Simulation summary

r²SCAN+U predicts that HfMoO4 (space group C2/m) (at 600 K) has an upper cut-off frequency enclosing 50% of the integrated spectral thermal conductivity κ(ω) for 100 nm grains of 113 1/cm and an upper cut-off frequency enclosing 90% of the integrated spectral thermal conductivity κ(ω) for 100 nm grains of 293 1/cm.
r²SCAN+rVV10 predicts that ordered Bi2Se1.5S1.5 (space group Pmc21) (at 300 K) has an upper cut-off frequency enclosing 50% of the integrated spectral thermal conductivity κ(ω) for 100 nm grains of 31 1/cm and an upper cut-off frequency enclosing 90% of the integrated spectral thermal conductivity κ(ω) for 100 nm grains of 94 1/cm.
r²SCAN gives Mg3CrN4 (space group Pmn21) (at 600 K) an upper cut-off frequency enclosing 50% of the integrated spectral thermal conductivity κ(ω) for 100 nm grains of 130 1/cm and an upper cut-off frequency enclosing 90% of the integrated spectral thermal conductivity κ(ω) for 100 nm grains of 276 1/cm.
r²SCAN gives sulvanite Cu3NbS4 (at 300 K) an upper cut-off frequency enclosing 50% of the integrated spectral thermal conductivity κ(ω) for 100 nm grains of 53 1/cm and an upper cut-off frequency enclosing 90% of the integrated spectral thermal conductivity κ(ω) for 100 nm grains of 130 1/cm.
r²SCAN predicts that EuAl2S4 (space group Cccm) (at 600 K) has an upper cut-off frequency enclosing 50% of the integrated spectral thermal conductivity κ(ω) for 100 nm grains of 129 1/cm and an upper cut-off frequency enclosing 90% of the integrated spectral thermal conductivity κ(ω) for 100 nm grains of 281 1/cm.
r²SCAN+U predicts that SrMn(BO3)2 (space group R-3) (at 600 K) has an upper cut-off frequency enclosing 50% of the integrated spectral thermal conductivity κ(ω) for 100 nm grains of 93 1/cm and an upper cut-off frequency enclosing 90% of the integrated spectral thermal conductivity κ(ω) for 100 nm grains of 377 1/cm.
r²SCAN predicts that Ba3AlO4 (space group Pnma) (at 300 K) has an upper cut-off frequency enclosing 50% of the integrated spectral thermal conductivity κ(ω) for 100 nm grains of 44 1/cm and an upper cut-off frequency enclosing 90% of the integrated spectral thermal conductivity κ(ω) for 100 nm grains of 174 1/cm.
r²SCAN gives Cd3O2S (space group Cc) (at 300 K) an upper cut-off frequency enclosing 50% of the integrated spectral thermal conductivity κ(ω) for 100 nm grains of 51 1/cm and an upper cut-off frequency enclosing 90% of the integrated spectral thermal conductivity κ(ω) for 100 nm grains of 123 1/cm.
r²SCAN predicts that CaZnSi2O6 clinopyroxene (at 300 K) has an upper cut-off frequency enclosing 50% of the integrated spectral thermal conductivity κ(ω) for 100 nm grains of 114 1/cm and an upper cut-off frequency enclosing 90% of the integrated spectral thermal conductivity κ(ω) for 100 nm grains of 421 1/cm.
r²SCAN+rVV10 gives KMgAs (space group P4/nmm) (at 600 K) an upper cut-off frequency enclosing 50% of the integrated spectral thermal conductivity κ(ω) for 100 nm grains of 74 1/cm and an upper cut-off frequency enclosing 90% of the integrated spectral thermal conductivity κ(ω) for 100 nm grains of 229 1/cm.
r²SCAN+U predicts that Ruddlesden–Popper Ca3Mn2O7 (space group Cmc21) (at 600 K) has an upper cut-off frequency enclosing 50% of the integrated spectral thermal conductivity κ(ω) for 100 nm grains of 85 1/cm and an upper cut-off frequency enclosing 90% of the integrated spectral thermal conductivity κ(ω) for 100 nm grains of 413 1/cm.
r²SCAN gives Li2B4O7 (space group I41cd) (at 300 K) an upper cut-off frequency enclosing 50% of the integrated spectral thermal conductivity κ(ω) for 100 nm grains of 68 1/cm and an upper cut-off frequency enclosing 90% of the integrated spectral thermal conductivity κ(ω) for 100 nm grains of 526 1/cm.